DFT results

Zr2TiSnS6Se2 (space group Cm)
functional: r2SCAN+D3(BJ)
remark: doubtful: the cell and its end members may not have kept one structure
energy of mixing from ZrTiS3Se and ZrSnS3Se in the P3m1 structure: 25.60 meV/atom